First-principles data

| formula | space group | system | functional | remark | total magnetic moment per atom [Bohr magnetons per atom] |
|---|---|---|---|---|---|
| Ba2MnNbO6 | Fm-3m | - | TM | not the ground state | 0.40 |
| SrCrF4 | I4/mcm, no. 140 | in the ferromagnetic phase | HSE06 | - | 0.67 |
| Gd2AgZn | P4/mmm, no. 123 | (001) in-plane biaxial strain of +1% | PBEsol | - | 3.65 |
| TaCo6Al5 | Cmmm, no. 65 | - | vdW-DF2 | - | 0.19 |
| Ni2AuSn | F-43m | on the lattice of Ni2CuSn | PBEsol | - | 0.00 |
| Ca2CuAgMnO2S2 | I-4m2, no. 119 | - | PBEsol | - | 0.43 |
| FeCo4Ni2 | R3m | - | PBEsol | - | 1.44 |
| Fe3Au5CoNi | Pm, no. 6 | - | r2SCAN | - | 1.19 |
| CsK2MnSe4 | I-42m, no. 121 | - | mBJ | - | 0.25 |
| Cs3RbIr2Cl2Br10 | Pmm2, no. 25 | - | BEEF-vdW | - | 0.11 |
| EuMnAlIn2 | P4/mmm, no. 123 | - | rMS-RPBEl | - | 1.79 |
| CuS2C2O6H6 | P-1 | - | PBE0 | - | 0.06 |